Calculated properties

## tetragonal Ho2SbO2 (space group #139), (101)-oriented surface, outermost layer half a plane of Sb, subsurface O
DFT (r2SCAN) results
specific surface energy: 0.8 J/m²

## 4H-BaRuO3 (space group P63/mmc), dilute Te solute
DFT (r2SCAN) results
remark: it replaces Ru; with a chemical potential of -1.73 eV for the replaced atom
E_sol relative to the pure solute element: -0.55 eV